First-principles data

With r2SCAN, we obtain for Ba2Zn5Sn3 in Ibam an enthalpy of formation of -0.4 eV atom⁻¹.

With r2SCAN+rVV10, we obtain for K2Na2SeS in P4mm an enthalpy of formation of -1.3 eV atom⁻¹.

Calculations on Ga5Al in Cmmm with r2SCAN yield an enthalpy of formation of 0.1 eV atom⁻¹.

With r2SCAN+U, we obtain for CsMnGa₂(PO₄)₃·2H₂O in C2/c, no. 15 an enthalpy of formation of -2.2 eV atom⁻¹.

With r2SCAN, we obtain for Ag3 Sn1 Y2 in Fmmm, no. 69 an enthalpy of formation of -0.4 eV atom⁻¹.

With r2SCAN+rVV10, we obtain for Cd1 F2 O2 Pb2 in C2/m, no. 12 an enthalpy of formation of -1.8 eV atom⁻¹.

Calculations on Co1 Cr2 S3 Se1 in Imm2, no. 44 with r2SCAN yield an enthalpy of formation of -0.9 eV atom⁻¹.

Calculations on Al2 Au1 La1 Rh1 in P4/nmm, no. 129 with r2SCAN yield an enthalpy of formation of -0.9 eV atom⁻¹.

Calculations on Fe1 S1 Se1 in Pmn2₁, no. 31 with r2SCAN yield an enthalpy of formation of -0.4 eV atom⁻¹.

Calculations on Br1 Cl2 Sc1 Y1 in C2/m, no. 12 with r2SCAN+rVV10 yield an enthalpy of formation of -2.0 eV atom⁻¹.

Calculations on Cu3 Nb2 O12 Ti2 in C2/m, no. 12 with r2SCAN yield an enthalpy of formation of -2.3 eV atom⁻¹.

With r2SCAN, we obtain for Al3 Pd4 in R-3, no. 148 an enthalpy of formation of -0.8 eV atom⁻¹.